First-principles data

Formula  System  Functional  Shortest C–Ir bond length between adsorbate and surface [Å]  Carbon–hydrogen bond length in the adsorbate [Å]
CH adsorbed on Ir(111) precovered with 5.8 N per nm²  1.03 nm² cell  rev-vdW-DF2  1.98  1.10